Computed values

Compound; System; Functional; Remark; Result
TiN (100), bare; "reaction MoCl5 → MoCl4* + Cl* at a full inhibitor layer of phenylphosphonic acid (bound by PhPO3H2 → PC6H6O3* + ½ H2; 4.5 per nm²), supercell area of 1.78 nm²"; rev-vdW-DF2//r2SCAN+rVV10; "not checked against measurements; a product has no bond to the surface, and might desorb"; reaction energy from the separated reactants to the adsorbed products -1.26 eV
clean Rh(111) surface; reaction RuO4 → RuO3* + O*, supercell area of 0.99 nm²; rev-vdW-DF2//r2SCAN+rVV10; "not checked against measurements; its electronic state is in doubt; r2SCAN+rVV10's magnetism here may be an artefact"; ΔE_rxn (separated reactants → adsorbed products, surface annealed) -3.61 eV
amorphous HfO2 with 6.7 OH per nm²; "reaction Hf(NMe2)4 → HfC8H24N4(H)* (in which the surface's O-H bond parts, with what it took from the surface in brackets; Hf(NMe2)4 = tetrakis(dimethylamido)hafnium) at a full inhibitor layer of (3-aminopropyl)triethoxysilane (bound by APTES + H* → SiC7H18NO2* + C2H6O; 1.7 per nm²), less one molecule per cell,, 1.19 nm² cell"; rev-vdW-DF2//r2SCAN+rVV10; "not checked against measurements; one patch of a glass that a learned potential made; the reference layer relaxed to a lower form"; reaction energy from the separated reactants to the adsorbed products -2.01 eV
clean W(110) surface; "reaction MoO2Cl2 → MoOCl2* + O* at a full inhibitor layer of aniline (bound by aniline → C6H6N* + ½ H2; 2.7 per nm²), supercell area of 1.48 nm²"; rev-vdW-DF2//r2SCAN+rVV10; "not checked against measurements; other bonds change too"; reaction energy from the separated reactants to the adsorbed products -2.66 eV
hydroxylated monoclinic ZrO2(-111), with 4.5 bridging OH per nm², carrying the product of Mo(PhEt)2 → Mo(PhEt)* + PhEt; reaction Mo(PhEt)* + H2 → Mo(H2)* + PhEt (with the co-reactant's H-H bond parted), supercell area of 1.33 nm²; rev-vdW-DF2//r2SCAN+rVV10; "not checked against measurements; the precursor's own reaction is doubtful"; "reaction energy between isolated reactants and isolated products 1.89 eV; reaction energy between isolated reactants and isolated products, surface annealed 1.78 eV"
β-Si3N4(0001) (surface groups per nm²: 6.0 Si-H, 6.0 NH); reaction N-H* + RuCp2 → N-Ru(C5H5)* + CpH (RuCp2 = bis(cyclopentadienyl)ruthenium), supercell area of 1.50 nm²; optB88-vdW//r2SCAN+rVV10; "not checked against measurements; other bonds change too"; reaction energy between isolated reactants and isolated products 1.38 eV
amorphous RuO2 film on Ru(0001) bearing 3.8 OH/nm² (model of the native oxide on Ru); "reaction HfCp2Cl2 → Hf(C5H5)Cl2* + C5H5* (with further changes of bonds; HfCp2Cl2 = dichlorobis(cyclopentadienyl)hafnium), supercell area of 1.57 nm²"; RPBE//r2SCAN+rVV10; "not checked against measurements; its electronic state is in doubt; one patch of a glass that a learned potential made; other bonds change too"; reaction energy from the separated reactants to the adsorbed products 1.08 eV
hydrogen-passivated Si0.5Ge0.5(100)-(2×1) surface with a single H on every dimer atom; reaction Si-H* + MoCl5 → Si-MoCl4* + HCl, supercell area of 1.22 nm²; HSE06-D3(BJ)//r2SCAN+rVV10; "not checked against measurements; one random arrangement of the alloy"; "reaction energy from the separated reactants to the adsorbed products -1.11 eV; reaction energy between isolated reactants and isolated products -0.81 eV; energy cost of desorbing the volatile by-product 0.30 eV"
a-Al2O3 with a surface OH coverage of 7.2 per nm²; "reaction O-[C8H11O2Si]* + MoO2Cl2 → O-MoOCl2(O[C8H11O2Si])* at a full inhibitor layer of trimethoxy(phenyl)silane (bound by SiPh(OMe)3 + H* → SiC8H11O2* + CH4O; 1.8 per nm²), supercell area of 1.11 nm²"; HSE06-D3(BJ)//r2SCAN+rVV10; "not checked against measurements; one patch of a glass that a learned potential made; the slab has a lower form"; reaction energy from the separated reactants to the adsorbed products -1.13 eV
amorphous SiO2 with 4.1 OH per nm²; "reaction O-H* + MoO2Cl2 → O-MoO2Cl* + HCl at a full inhibitor layer of octylphosphonic acid (bound by OctPO3H2 + OH* → PC8H18O3* + H2O; 4.1 per nm²), less one molecule per cell,, 1.45 nm² cell"; optB88-vdW//r2SCAN+rVV10; "not checked against measurements; one patch of a glass that a learned potential made; the reference layer relaxed to a lower form; the slab has a lower form"; reaction energy from the separated reactants to the adsorbed products -0.43 eV
bare Ru(0001); "reaction C8H20NSi* → CH2* + C7H18NSi* at a full inhibitor layer of (tert-butyl)(dimethylamino)dimethylsilane (bound by SiMe2(tBu)(NMe2) → SiC8H20N* + ½ H2; 1.9 per nm²), 1.57 nm² cell"; r2SCAN+rVV10; "this method missed its lab check on layers' densities and losses; other bonds change too; the products may lie far above their lowest places"; energy change of reaction, with the products still adsorbed 0.22 eV
clean Co(0001) surface; reaction Ru(acac)2(CO)2 → Ru(acac)(CO)2* + acac* (Ru(acac)2(CO)2 = bis(acetylacetonato)dicarbonylruthenium), supercell area of 1.47 nm²; r2SCAN+rVV10; not checked against measurements; ΔE_rxn (separated reactants → adsorbed products, surface annealed) -3.08 eV
bare Mo(110); "reaction MoO2Cl2 → MoO2Cl2* (between the inhibitors) at a full inhibitor layer of CF3C2H4SH (bound by CF3C2H4SH → C3H4SF3* + ½ H2; 5.9 per nm²), less one molecule per cell,, 1.54 nm² cell"; r2SCAN+rVV10; "not checked against measurements; the reference layer relaxed to a lower form"; reaction energy from the separated reactants to the adsorbed products -2.92 eV
native oxide of molybdenum, modeled as amorphous MoO3 with 4.1 OH per nm²; "reaction C2H3O2* + H2O → AcOH + OH* at a full inhibitor layer of acetic acid (bound by AcOH + OH* → C2H3O2* + H2O; 4.1 per nm²), supercell area of 1.46 nm²"; r2SCAN+rVV10; "this method missed its lab check on layers' densities and losses; one patch of a glass that a learned potential made"; reaction energy between isolated reactants and isolated products -0.29 eV
4H-SiC(0001), with one H on each top Si atom; reaction Ru(PhEt)(Et-chd) → Ru(PhEt)* + Et-chd (Ru(PhEt)(Et-chd) = (1-ethyl-1,4-cyclohexadiene)(ethylbenzene)ruthenium), 0.98 nm² cell; optB88-vdW//r2SCAN+rVV10; "not checked against measurements; on the hexagonally stacked one of this polytype's two terraces"; "reaction energy from the separated reactants to the adsorbed products -0.06 eV; reaction energy between isolated reactants and isolated products 0.59 eV; energy cost of desorbing the volatile by-product 0.66 eV"
clean Cu(111) surface; "reaction [C6H6N]* + SiH2(NEt2)2 → NEt2* + [C6H6N]SiH2(NEt2) (SiH2(NEt2)2 = bis(diethylamino)silane) at a full inhibitor layer of aniline (bound by aniline → C6H6N* + ½ H2; 5.4 per nm²), supercell area of 1.48 nm²"; rev-vdW-DF2//r2SCAN+rVV10; "not checked against measurements; a surface atom is drawn up, over an unknown barrier"; reaction energy from the separated reactants to the adsorbed products 1.69 eV